PET-OMat-S (machine-learned potential) predicts that rhombohedral ordered Zn₀.₂Hg₀.₈S₀.₄Te₀.₆ (#160) has an atomic volume of 31.4 A^3/atom.
r2SCAN meta-GGA predicts that trigonal KPdS₆Br (#149) (remark: doubtful: it relaxed to a cell whose proportions differ from the given one's by over 8%) has an atomic volume of 28.1 A^3/atom.